Computed values

At the optB88-vdW level, Ba1 Ca1 Ga2 Zn2 (P-3m1) (remark: doubtful: it includes the strain energy of another functional's geometry) shows an E<sub>f</sub> of -0.48 eV atom⁻¹.

According to PET-MAD-S 1.6 (machine-learned potential), potassium hexafluorotantalate (KTaF<sub>6</sub>) (Fm-3m) has an E<sub>f</sub> of -3.52 eV atom⁻¹.

According to PBEsol, Al1 Ga2 P1 Sb2 (Imm2) has an E<sub>f</sub> of -0.18 eV atom⁻¹.

According to BLYP, Al1 B3 N4 (P-4m2) (remark: doubtful: it includes the strain energy of another functional's geometry) has an E<sub>f</sub> of -1.24 eV atom⁻¹.

At the PET-MAD-S 1.6 (machine-learned potential) level, Hg1 Pb3 Te4 (P4/mmm) shows an E<sub>f</sub> of -0.39 eV atom⁻¹.

According to PBEsol, N1 Ru1 W2 (P-6m2) has an E<sub>f</sub> of -0.18 eV atom⁻¹.

According to HSE06+D3(BJ), As1 I1 Mg1 Sr1 (R-3m) has an E<sub>f</sub> of -1.53 eV atom⁻¹.

According to PBEsol, Ba1 Ni2 Si2 Y1 (P4mm) has an E<sub>f</sub> of -0.62 eV atom⁻¹.

According to TM, In2 N4 Sc1 Y1 (P4mm) has an E<sub>f</sub> of -0.89 eV atom⁻¹.

According to r2SCAN, Ag1 Pb1 Rh1 S4 (Imma) has an E<sub>f</sub> of -0.41 eV atom⁻¹.

At the PET-OMAD-S (machine-learned potential) level, Pb5 S2 Se3 (R-3m) shows an E<sub>f</sub> of -0.54 eV atom⁻¹.

According to r2SCAN, normal spinel Mg2SnO4 (Fd-3m) has an E<sub>f</sub> of -2.52 eV atom⁻¹.

At the r²SCAN+rVV10 level, Zn5SSe3Te (R3m) (remark: doubtful: it includes the strain energy of another functional's geometry) shows an E<sub>f</sub> of -0.77 eV atom⁻¹.

At the HSE06 level, Ga1 La2 Rh1 (Amm2) (remark: doubtful: it includes the strain energy of another functional's geometry) shows an E<sub>f</sub> of -0.76 eV atom⁻¹.

At the MACE-MPA-0 (machine-learned potential) level, Ag1 Bi1 In2 Sn1 (P3m1) shows an E<sub>f</sub> of 0.04 eV atom⁻¹.

According to r2SCAN, Ga4 Ir2 Sc1 (R-3m) has an E<sub>f</sub> of -0.68 eV atom⁻¹.

At the PBEsol level, Hf1 Rh4 Ta3 (Cm) shows an E<sub>f</sub> of -0.52 eV atom⁻¹.

According to rev-vdW-DF2, Ca1 S3 Sr1 Zn1 (C2/c) (remark: doubtful: it includes the strain energy of another functional's geometry) has an E<sub>f</sub> of -1.65 eV atom⁻¹.

According to TM, Ca1 P1 Rh1 (I4<sub>1</sub>md) has an E<sub>f</sub> of -0.93 eV atom⁻¹.

At the PBEsol level, Ir2Ag5 (C2/m) shows an E<sub>f</sub> of 0.35 eV atom⁻¹.

At the PET-OMat-S (machine-learned potential) level, Bi2 Hf3 (R-3m) shows an E<sub>f</sub> of -0.09 eV atom⁻¹.

According to LDA, C1 Ge5 Pb1 Si1 (Pmm2) (remark: doubtful: it includes the strain energy of another functional's geometry) has an E<sub>f</sub> of 0.38 eV atom⁻¹.

At the LAK level, Ge1 Hg2 P4 Sn1 (I-4) (remark: doubtful: it includes the strain energy of another functional's geometry) shows an E<sub>f</sub> of 0.12 eV atom⁻¹.

According to PBEsol, F2 N2 Si1 Sr2 (P-3m1) has an E<sub>f</sub> of -1.97 eV atom⁻¹.